At the DFT-PBE level, cubic intermetallic NbWMoNi (space group F-43m) shows an average volume per atom of 15.4 Å^3/atom.